With hybrid DFT (HSE06), we obtain for Cd2Hg2SSe2Te (Amm2) (remark: doubtful: it includes the strain energy of another functional's geometry) a heat of formation of -0.46 eV/atom.
With DFT-PBEsol, we obtain for Zr2BiN (P63/mmc) a heat of formation of -1.13 eV/atom.